Calculated properties

[DFT (r2SCAN)] MgCd3S4 (space group R3m) (remark: without LO-TO splitting): top zone-centre optical mode = 367 cm^-1
[DFT (LDA)] Ti2Ga (space group I4/mmm): calculated band gap = 0.00 eV
[DFT (LDA)] Li2Ca2PAs (space group P-6m2): me* = 0.48 m_e
[HSE06+D3] HfPtSSe3 (space group P3m1), +3% biaxial strain in the (0001) plane (remark: without LO-TO splitting): top zone-centre optical mode = 292 cm^-1
[DFT (LDA)] ScAl2N3 (space group Imm2): ΔEf = -1.69 eV/atom
[hybrid DFT (HSE06)] Ga5AlPBi5 (space group P3m1): calculated band gap = 0.00 eV
[HLE17] RbSnH (space group P21/m): directionally averaged hole effective mass (harmonic mean) = 1.062 m_e
[DFT (PBEsol)] Cd2CuInS4 (space group I-42m): volume = 22.6 Å^3/atom